Within r²SCAN+rVV10, the (100) Rb4NaCuO3 surface (Immm) (remark: the crystal distorts in a learned potential) is found to have a semilocal ionisation energy of 1.12 eV and a semilocal electron affinity of -0.13 eV.
Within DFT (r2SCAN), the (112) surface of LaInPb5 (Cm) is found to have a surface energy of 0.46 J/m2.
Within DFT (r2SCAN), the (20-25) surface of Cd4TaNb3O14 (R-3m) is found to have a surface energy of 1.28 J/m2.
the (10-1) Ag2Pd7F18 surface (P21/c) was studied in r²SCAN+rVV10, where its surface energy equals 0.90 J/m2.
Ru2O5 (P42/mnm) was studied in DFT (r2SCAN), where its mean surface energy of the equilibrium shape equals 0.69 J/m², its share of the equilibrium shape on its main form of face equals 50 %, its flatness of the equilibrium shape equals 1, its elongation of the equilibrium shape equals 1.83 and its formation energy of a 5 nm particle equals -0.859 eV per atom.
Within DFT (r2SCAN), the (110) surface of Ba2Zr2TiO8 (Cm) is found to have a surface energy of 1.10 J/m2.
The (105) surface of TaW2Mo2 (P4/nmm) was studied in DFT (r2SCAN), where its work function equals 4.66 eV.
A neutral N vacancy in Li12Mg3Hf2Zr7N18 (Cm) (N-rich) was studied in DFT (r2SCAN), where its defect formation energy equals 4.19 eV.
the (103) La2BiO2 surface (Cmme) was studied in DFT (r2SCAN), where its work function equals 3.13 eV.
Within DFT (r2SCAN), BiRhS (P21/c) is found to have a net moment of 0.00 μB/atom.
The (210) surface of LaAu2HgCd8 (I41/amd) (slab: large) was studied in RPBE (remark: relaxed again to a volume 8% larger than its try's), where its adsorption energy of H by RPBE equals 0.10 eV, its adsorption energy of CO by RPBE equals -0.48 eV and its adsorption energy of H less that of CO by RPBE equals 0.58 eV.
Within optB86b-vdW, Hf3Te2 (I4/mmm) is found to have a volume of 24.4 Å³/atom.
Within hybrid DFT (HSE06), BeZnAsI (P21/m) is found to have a theoretical band gap of 2.20 eV.
Within r²SCAN+U, CaMnCrO4 (Pc) is found to have a shear modulus of 92 GPa and a Young's modulus of 234 GPa.
the (100) CaPb3 surface (Pm-3m) was studied in DFT (r2SCAN), where its surface energy equals 0.49 J/m2.
Nd2MoTe4O14 (P-1) was studied in hybrid DFT (HSE06) (remark: 4f levels left out), where its theoretical least direct gap equals 4.68 eV and its theoretical band gap with spin-orbit coupling equals 4.40 eV.
TaMo2N (P4/nmm) was studied in DFT (r2SCAN), where its volume equals 13.2 Å³/atom.
Within DFT (r2SCAN), ScZrW3C5 (Pmn21) is found to have a volume of 11.1 Å³/atom.
Within r²SCAN+U+rVV10, MnO(SeO4) (C2/c) is found to have a largest atomic moment of 2.31 μB, a magnetisation of 0.00 T and a lead of parallel spins over the best other order of -63 meV per magnetic atom.
AuVO4 (Imma) was studied in DFT (r2SCAN), where its volume equals 12.5 Å³/atom.
Within DFT (r2SCAN), Ba4ErRu3O12 (C2/m) is found to have a volume of 14.4 Å³/atom.
The (116) surface of V7Ir (I4/mmm) was studied in DFT (r2SCAN), where its surface energy equals 3.08 J/m2.
Within DFT (r2SCAN), Li2Sr2IF5 (P4/nmm) is found to have a theoretical band gap of 4.58 eV.
Within hybrid DFT (HSE06), TlAlO2(OH)2 (Pc) is found to have a theoretical least direct gap of 2.99 eV.